DFT results

Within MS-B86bl, Na6S2O9 in I4/mmm (remark: doubtful: the cell isn't fully relaxed) is found to have a strong-absorption onset (α = 10 μm⁻¹) of 5.393 eV, a reflectance (589 nm) of 4.468 %, a n(589 nm) of 1.536, an extinction coefficient k at 589 nm of 0.000, a n(193 nm) of 1.648 and an extinction coefficient k at 193 nm of 0.101.

Within r²SCAN, TiTaAl intermetallic in P63/mmc, no. 194 is found to have a calculated bandgap of 0.00 eV.

TaAg5Pt3 in Imm2 was studied in EAM (force field), where its elastic Debye temperature θ_D equals 182.4 K.

Within GGA-PBEsol, a neutral He interstitial in Mn3PtN in P-4m2 (40-atom cell) is found to have a density of states within about 0.4 eV of the Fermi energy of 0.806 states/eV per atom, a spin polarization around the Fermi energy of 4.75 %, a total magnetization of the cell of 1.726 μ_B and a largest single-site spin moment (m_max) of 2.574 μ_B.